quartz (silica) [#154], Ga–H defect pair (Ga_Si–H_i), in the q = 0 charge state by r2SCAN meta-GGA (remark: such values missed their lab check) => O 1s binding energy shift relative to defect-free bulk in the initial-state approximation (single atom 1.0 Å from the defect centre) 1.72 eV, O 1s binding energy shift relative to defect-free bulk in the initial-state approximation (single atom 1.9 Å from the defect centre) -0.67 eV, O 1s binding energy shift relative to defect-free bulk in the initial-state approximation (single atom 2.5 Å from the defect centre) -0.70 eV, Si 2p binding energy shift relative to defect-free bulk in the initial-state approximation (single atom 2.6 Å from the defect centre) 0.55 eV, O 1s binding energy shift relative to defect-free bulk in the initial-state approximation (single atom 2.6 Å from the defect centre) -0.65 eV, O 1s binding energy shift relative to defect-free bulk in the initial-state approximation (single atom 3.1 Å from the defect centre) 0.46 eV